HfSiO4 (I41/amd), F migration by the interstitial mechanism, path: the lowest for long-range travel along one line, charge +1 by PBEsol (remark: not checked against measurements) → migration energy barrier 1.46 eV
diffusion of the Al vacancy along the coincidence interface of Al-terminated θ-CuAl2(001) with Ti(0001), 3:15 surface cells in registry, relative rotation 15°, titanium strained by 0.1% and -3.6% by PBEsol (remark: the same calculation in r2SCAN missed its lab check; an idealized interface; metastable, as the host can rebuild around the defect; not relaxed in its magnetic state; the interface was relaxed in a higher electronic state) → migration barrier along [010] 1.20 eV, migration barrier along [-100] 1.20 eV, migration barrier along the easiest direction, referenced to bulk 0.67 eV, migration barrier in the easiest direction minus the bulk's, plus the segregation energy 0.19 eV
Ti2N (P42/mnm), Mo migration by the interstitial mechanism by r²SCAN (remark: not checked against measurements; a lower, disordered structure isn't counted) → migration energy along [001] 0.41 eV, Em (3D) 0.83 eV, dissolution energy of Mo at the rate-limiting saddle point (reference: bulk molybdenum) 6.50 eV
niobium(III) nitride (NbN) (P-6m2, hexagonal), Mo diffusion via vacancies, Nb-site substitutional–vacancy pair, vacancy also on the Nb site by r²SCAN (remark: not checked against measurements; activation energies built on it missed their lab check) → migration energy along [001] 3.26 eV, upper bound on the barrier to 3D long-range migration, Em 3.54 eV, E_saddle,max (solute hops) − E_min (solute–vacancy pair) 1.87 eV